DFT results

| Compound | Space group | Method | Calculated electronic band gap [eV] | experiment |
|---|---|---|---|---|
| In2Se3 | Imm2 | HSE06 hybrid DFT | 1.15 | In2Se3 (phase not stated): band gap = 1.3 eV (indirect, bulk) |
| vacancy-ordered double perovskite thallium zirconium chloride | Fm-3m, cubic | vdW-DF-cx | 3.38 | - |